- Ba2NiIr3O12 (C2/m): r2SCAN+U average atomic basin volume of barium from Bader analysis 26.4 Å³, average atomic basin volume of nickel from Bader analysis 6.8 Å³, average atomic basin volume of iridium from Bader analysis 10.9 Å³, average atomic basin volume of oxygen from Bader analysis 12.2 Å³
- trigonal CsFeS2O8 (No. 147): r2SCAN+U average atomic basin volume of cesium from Bader analysis 36.1 Å³, average atomic basin volume of iron from Bader analysis 7.5 Å³, average atomic basin volume of sulfur from Bader analysis 3.5 Å³, average atomic basin volume of oxygen from Bader analysis 15.8 Å³
- tetragonal GaCu4La2Ge3 (No. 115): r²SCAN average atomic basin volume of lanthanum from Bader analysis 21.4 Å³, average atomic basin volume of copper from Bader analysis 15.1 Å³, average atomic basin volume of gallium from Bader analysis 17.2 Å³, average atomic basin volume of germanium from Bader analysis 20.0 Å³
- orthorhombic W5NbTa6 (No. 71): r²SCAN average atomic basin volume of tantalum from Bader analysis 15.2 Å³, average atomic basin volume of niobium from Bader analysis 15.7 Å³, average atomic basin volume of tungsten from Bader analysis 19.3 Å³
- InZrS2 (P-3m1): r²SCAN average atomic basin volume of indium from Bader analysis 28.9 Å³, average atomic basin volume of zirconium from Bader analysis 12.7 Å³, average atomic basin volume of sulfur from Bader analysis 25.9 Å³
- tetragonal Al3Ni2V (No. 123): r²SCAN average atomic basin volume of vanadium from Bader analysis 14.2 Å³, average atomic basin volume of nickel from Bader analysis 18.2 Å³, average atomic basin volume of aluminum from Bader analysis 8.6 Å³
- hexagonal GaHfPt2 (No. 194): r²SCAN average atomic basin volume of platinum from Bader analysis 21.2 Å³, average atomic basin volume of hafnium from Bader analysis 13.0 Å³, average atomic basin volume of gallium from Bader analysis 12.6 Å³
- orthorhombic RuNi4W (No. 65): r²SCAN average atomic basin volume of tungsten from Bader analysis 13.0 Å³, average atomic basin volume of nickel from Bader analysis 10.9 Å³, average atomic basin volume of ruthenium from Bader analysis 14.1 Å³
- orthorhombic Ga3IrSr4 (No. 25): r²SCAN average atomic basin volume of strontium from Bader analysis 22.8 Å³, average atomic basin volume of iridium from Bader analysis 39.8 Å³, average atomic basin volume of gallium from Bader analysis 35.4 Å³
- skutterudite CoP3: r²SCAN average atomic basin volume of cobalt from Bader analysis 10.3 Å³, average atomic basin volume of phosphorus from Bader analysis 15.5 Å³
- orthorhombic FeMg2Sc6 (No. 38): r²SCAN average atomic basin volume of scandium from Bader analysis 18.1 Å³, average atomic basin volume of magnesium from Bader analysis 33.1 Å³, average atomic basin volume of iron from Bader analysis 33.8 Å³
- Pd7Bi3 (C2/m): r²SCAN average atomic basin volume of palladium from Bader analysis 17.3 Å³, average atomic basin volume of bismuth from Bader analysis 19.9 Å³
- tetragonal CoLa2BaS5 (No. 140): r²SCAN average atomic basin volume of barium from Bader analysis 26.5 Å³, average atomic basin volume of lanthanum from Bader analysis 20.3 Å³, average atomic basin volume of cobalt from Bader analysis 12.5 Å³, average atomic basin volume of sulfur from Bader analysis 27.4 Å³
- monoclinic In6ZrY5 (No. 12): r²SCAN average atomic basin volume of yttrium from Bader analysis 18.5 Å³, average atomic basin volume of zirconium from Bader analysis 21.1 Å³, average atomic basin volume of indium from Bader analysis 32.2 Å³
- monoclinic Sc3Rb2F11 (No. 11): r²SCAN average atomic basin volume of rubidium from Bader analysis 25.7 Å³, average atomic basin volume of scandium from Bader analysis 8.0 Å³, average atomic basin volume of fluorine from Bader analysis 15.2 Å³
- tetragonal RhRuCaSi2 (No. 119): r²SCAN average atomic basin volume of calcium from Bader analysis 12.8 Å³, average atomic basin volume of ruthenium from Bader analysis 20.4 Å³, average atomic basin volume of rhodium from Bader analysis 20.3 Å³, average atomic basin volume of silicon from Bader analysis 15.1 Å³